DFT results

Task: estimate the r2SCAN meta-GGA result for Os2Na3Sb5 [Pc, monoclinic].
Answer: formation energy -0.20 eV per atom

Q: What does DFT (PBEsol) give for MnTiGe [P-62m, hexagonal]?
A: The bulk modulus B is 193 GPa.

Task: estimate the r2SCAN meta-GGA result for Nb4Tc2O15 [C2/c] (no spin).
Answer: volume per atom 11.7 A^3/atom

Q: What does r2SCAN meta-GGA give for alpha-Al2S3?
A: The density is 2.28 g/cm³, the energy above the convex hull of competing phases is -67 meV per atom and the cohesive energy (E_coh) is 4.45 eV per atom.
As measured, it has a density of 2.32 g/cm³ (single crystal) and a cohesive energy of 4.59 eV per atom (heats of formation).

Task: estimate the r2SCAN meta-GGA result for the (100) surface plane of Be9BO9N [Pmm2, orthorhombic] (remark: may be polar).
Answer: specific surface energy 1.90 J/m²

Q: What does r2SCAN+rVV10 give for NbAlInSe5 [P6_3mc, hexagonal] (remark: the magnetic order is undecided)?
A: The magnetic moment per atom is 0.12 μB per atom.

Task: estimate the r2SCAN+U result for GaFeMnNi3O8 [R3m, rhombohedral].
Answer: maximum on-site magnetic moment 3.66 Bohr magnetons, magnetization 0.33 T and energy gain of the FM state over the most stable alternative spin configuration -89 meV per magnetic atom

Task: estimate the AFQMC on cohesion (against r2SCAN+rVV10) result for keutschite (Cu2AgAsS4).
Answer: AFQMC correction to the cohesive energy -0.17 eV per atom

Task: estimate the r2SCAN meta-GGA result for NaAuHfO3 [Imma].
Answer: formation energy -2.25 eV per atom

Task: estimate the r2SCAN meta-GGA result for Ca2NbMoO6 [P21/c].
Answer: volume per atom 12.1 A^3/atom

Task: estimate the r2SCAN+rVV10 result for ZrZn2S4 [Cm, monoclinic].
Answer: volume per atom 20.5 A^3/atom

Task: estimate the r2SCAN+rVV10 result for Y2SnSe4 [Cmc21].
Answer: density 5.28 g/cm³, energy above the convex hull of competing phases 23 meV per atom and cohesive energy (E_coh) 4.96 eV per atom

Task: estimate the r2SCAN+rVV10 result for (ClO2F)2·HF [P1].
Answer: volume per atom 14.3 A^3/atom

Q: What does r2SCAN+DMFT at 600 K with a fixed double counting, paramagnetic give for Be32Co4Fe11Hf [F-43m, cubic] (double counting: fixed, bands: r2scan, kelvin: 600)?
A: The gap in the paramagnetic DMFT spectral function is 0.0 eV, the largest screened local moment along one axis from paramagnetic DMFT is 1.10 Bohr magnetons and the maximum instantaneous local moment along a single axis (DMFT) is 1.95 Bohr magnetons.

Q: What does r2SCAN meta-GGA give for FeCoLi3S4 [Cm, monoclinic]?
A: The magnetic moment per atom is 0.00 μB per atom.

Task: estimate the r2SCAN meta-GGA result for the (111) surface plane of FeB [Cmcm, orthorhombic].
Answer: specific surface energy 2.17 J/m²

Q: What does r2SCAN meta-GGA give for Sn2CrHf [I4/mmm, tetragonal]?
A: The volume per atom is 20.9 A^3/atom.

Task: estimate the PET-MAD, harmonic, on a structure that the potential relaxed and DFT didn't result for Zr2HfN4 [Pnma, orthorhombic].
Answer: lowest zone-center optical phonon frequency (MLIP, imaginary shown as negative) 59 cm⁻¹, ω_max(Γ) (MLIP, no LO-TO splitting) 773 cm⁻¹, lowest cell-doubling zone-boundary phonon frequency (MLIP, imaginary modes shown as negative) 38 cm⁻¹, imaginary soft-mode frequency from an ML potential (most negative value, 0 if none) 0 cm⁻¹, highest phonon wavenumber calculated with a machine-learning force field 773 cm⁻¹ and MLIP-predicted mean phonon wavenumber 371 cm⁻¹

Q: What does r2SCAN meta-GGA give for TiZrBa2O6 [Fm-3m, cubic]?
A: The density is 6.16 g/cm³, the energy above the convex hull of competing phases is 1 meV per atom and the cohesive energy (E_coh) is 6.65 eV per atom.

Task: estimate the r2SCAN+U result for MgFeMoO4 [Imma].
Answer: E(trial's own order) − E(lowest order found, collinear or not) 7.9 meV per magnetic atom, energy gain of noncollinear order at fixed geometry 28.9 meV per magnetic atom, angle between the closest noncollinear magnetic moments 112 degrees, stabilisation energy of non-collinear magnetic order with respect to the lowest-energy collinear order 7.9 meV per magnetic atom, energy gain of noncoplanar order over the lowest coplanar or collinear state 0.0 meV per magnetic atom and stabilization energy of the lowest collinear or noncollinear state relative to the ferromagnet 246 meV per magnetic atom

Q: What does r2SCAN+DMFT at 600 K with a fixed double counting, paramagnetic give for CuPtNi [I4mm, tetragonal] (double counting: fixed, bands: r2scan, kelvin: 600)?
A: The gap in the paramagnetic DMFT spectral function is 0.0 eV, the largest screened local moment along one axis from paramagnetic DMFT is 0.32 Bohr magnetons and the maximum instantaneous local moment along a single axis (DMFT) is 1.01 Bohr magnetons.

Task: estimate the PBEsol+DMFT at 600 K, paramagnetic result for La3Mn2N6 [I4/mmm] (double counting: following, bands: pbesol, kelvin: 600).
Answer: gap in the paramagnetic DMFT spectral function 0.0 eV, largest screened local moment along one axis from paramagnetic DMFT 2.16 Bohr magnetons and maximum instantaneous local moment along a single axis (DMFT) 2.68 Bohr magnetons

Task: estimate the r2SCAN+U result for NiLu2O4 [P2_1/c, monoclinic].
Answer: maximum on-site magnetic moment 1.66 Bohr magnetons, magnetization 0.00 T and energy gain of the FM state over the most stable alternative spin configuration -37 meV per magnetic atom

Q: What does r2SCAN meta-GGA give for Al8Co2Fe2Hf [C2/m, monoclinic]?
A: The formation energy is -0.40 eV per atom.

Q: What does r2SCAN meta-GGA give for spinel Al2ZnSe4?
A: The density is 4.87 g/cm³, the energy above the convex hull of competing phases is 42 meV per atom and the cohesive energy (E_coh) is 3.63 eV per atom.
When Al2ZnSe4 (Fd-3m) is measured, the density is 4.84 g/cm³ (spinel, metastable high-pressure phase, X-ray density).

Q: What does r2SCAN+U give for Rh2AlFeO6 [P-6m2, hexagonal]?
A: The magnetic moment per atom is 0.00 μB per atom.

Task: estimate the r2SCAN+rVV10 result for Ga2RuOS2 [P21/c].
Answer: volume per atom 17.0 A^3/atom

Task: estimate the r2SCAN+U+rVV10 result for TiGa2O4Se [Pbcm, orthorhombic].
Answer: formation energy -2.22 eV per atom

Task: estimate the r2SCAN+rVV10 result for MoTe [C2/m, monoclinic].
Answer: density 7.04 g/cm³, energy above the convex hull of competing phases 4 meV per atom, cohesive energy (E_coh) 4.50 eV per atom and total density of states (TDOS) at EF 0.36 per eV per atom

Task: estimate the r2SCAN meta-GGA result for the (100) surface plane of Fe5SrP3 [Cmcm, orthorhombic].
Answer: work function 3.84 eV

Q: What does r2SCAN meta-GGA give for the (010) surface plane of AgCs3I2 [Cmcm, orthorhombic]?
A: The specific surface energy is 0.07 J/m².

Task: estimate the r2SCAN meta-GGA result for Ta5C3 [R-3m].
Answer: volume per atom 13.2 A^3/atom